We ran r2SCAN+rVV10 on B substituting for Ge in ZrGeO4 (I41/a) (1 in 8) and found that its calculated widest gap near the Fermi level is 3.965 eV and its calculated gap between filled and empty levels is 0.000 eV.

We ran SevenNet-l3i5 (machine-learned potential) on the neutral point defect H_i in trigonal BaPtBiO6 (P312, #149) (27-atom supercell, elemental reference states) and found that its formation energy is -1.35 eV.

When hexagonal Ba2Au2SnAs (P-6m2, #187) is calculated with HSE12s (remark: doubtful), the density of states within about 0.4 eV of the Fermi level is 0.376 states/eV per atom.

When tetragonal niobium oxide arsenate (P4/n, #85) is calculated with HSE06 hybrid DFT, the calculated band gap is 5.16 eV.

When the tetragonal Ta4In (001) surface (I4/m, #87) (6.9 Å thick film) is calculated with r2SCAN+SOC, the surface energy is 2.50 J/m2.

We ran r2SCAN meta-GGA on the (100) surface of CaPdNiP2 (I-4m2) (8.0 Å film) and found that its surface energy is 1.10 J/m2.

We ran r2SCAN+rVV10 on the tetragonal Cu5Al4 (110) surface (I4/mmm, #139) (11.1 Å thick film) and found that its surface energy is 1.73 J/m2.

We ran MS-B86bl on the neutral point defect V_Nb in rhombohedral RuNbO4 (R-3m, #166) (supercell of 24 atoms) and found that its density of states within about 0.4 eV of the Fermi level is 0.152 states/eV per atom.